Simulation summary

[PBEsol] 2-atom molybdenum cluster supported on fluorinated α-Al2O3(0001) at a bridging fluorine coverage of 15.3 nm⁻², unreacted on the surface (remark: the same calculation in r2SCAN+rVV10 missed its lab check): energy of the heaped or upright form less the flat-lying form = 0.00 eV
[transition-state theory on RPBE//r²SCAN+rVV10] H-passivated Si(110), reaction H* + H* → H2(g) (recombinative desorption) at two top atoms that surface each other across a trough (Si-H and Si-H), periodic surface cell, 1.25 nm² (remark: r2SCAN+rVV10 missed its lab check on barriers): log10[k(400 °C)/s⁻¹] = -2.4, log10[k(600 °C)/s⁻¹] = 1.5, log10[k(800 °C)/s⁻¹] = 4.0, log10[k(1000 °C)/s⁻¹] = 5.7
[HSE06] cubic Y2O3 [Ia-3], Mn on Y's site, in its lowest form at each charge (remark: the supercell may bias an open shell's anisotropy; not checked against measurements): thermodynamic transition level ε(0/-1) relative to the valence band maximum at a hydrostatic volumetric strain of -1.5% = 2.866 eV, thermodynamic transition level ε(0/-1) relative to the valence band maximum at a hydrostatic volumetric strain of +1.5% = 2.635 eV, ε(0/-1) − E_VBM at -2% (001) biaxial strain, lowest-energy orientation = 2.936 eV, ε(0/-1) − E_VBM at +2% (001) biaxial strain, lowest-energy orientation = 2.650 eV, defect level E(0/-1) − Ev in the most stable orientation, uniaxially stressed along [110] to -1% strain = 2.826 eV, defect level E(0/-1) − Ev in the most stable orientation, uniaxially stressed along [110] to +1% strain = 2.732 eV
[B2GP-PLYP-D3(BJ)//ωB97X-D3(BJ)] gas-phase dissociative ionization e⁻ + TaCl4(StBu) → TaCl4 + StBu⁺ (rearranged) + 2 e⁻ (remark: not checked against measurements): thermodynamic threshold (T = 0 K) = 9.32 eV
[r2SCAN] amorphous InGaZnO4, O atom (bonded to 2 In and 2 Ga; 3.21 Å from the defect) at an O vacancy holding two H (charge +2; as one H on metal and a hydroxyl; the missing O was bonded to 2 In, 1 Ga and 1 Zn; nearest metals Ga at 2.0 Å, In at 2.2 Å, Zn at 2.5 Å, In at 2.5 Å and Zn at 3.2 Å) (remark: such values missed their lab check; a learned potential made the glass): ¹⁷O quadrupole coupling C_Q (eQV_zz/h) = 3.83 MHz, quadrupolar asymmetry parameter ηQ = 0.48
[PBEsol + Landauer transport] the Σ11 (554)/(-1-18)[1-10] asymmetric tilt grain boundary in fcc Al (remark: the same calculation in r2SCAN missed its lab check): RA product = 0.341 fΩ m², R̄ (incident from (554) grain) = 32.5 %, R̄ (incident from (-1-18) grain) = 35.2 %, G/A (Landauer) = 0.9935 ×10¹⁵ S/m²
[RPBE//rev-vdW-DF2] CH3CHCH3(ads) → CH3CCH3(ads) + H(ads) on TiN(100) with mixed N/Ti termination: intrinsic activation energy of the surface step, from the adsorbed reactant = 1.84 eV
[ωB97M(2)//PBE0-D3(BJ)] gaseous Fe(guan)3, guan: N,N'-diisopropyl-2-dimethylamidoguanidinato (remark: a ground state's spin is unsure): energy of the doublet relative to the sextet = -23.7 kJ/mol, energy of the quartet relative to the sextet = 32.0 kJ/mol
[DD-PBE0] F on O's site in amorphous In-Ga-Zn oxide (In:Ga:Zn = 3:1:1), mean over sites (remark: a learned potential made the glass; not checked against measurements; some sites trap no further electrons; some of its traps are shallow in r2SCAN, and may ionise in a larger cell): Ec − ε(−/+) = -0.74 eV
[ωB97M-V//ωB97X-D3(BJ)] the gas-phase dissociation SnH2(OMe)⁺ → SnH(OMe)⁺ + H (remark: not checked against measurements): E_diss at 0 K = 2.77 eV
[rev-vdW-DF2 on r²SCAN+rVV10 geometries] one Pb atom on a perfect, vacancy-free 1T-HfS2 ML sheet (freestanding) (remark: the same calculation in r2SCAN+rVV10 missed its lab check; may not be converged): ETS − E_free atom for penetration through the sheet = 2.55 eV
[r²SCAN-D4//ωB97X-D3(BJ)] the gas-phase dissociative ionization e⁻ + Si2Cl6 → Si(SiCl3)Cl2⁺ + Cl + 2 e⁻ (remark: not checked against measurements): thermodynamic threshold (T = 0 K) = 12.12 eV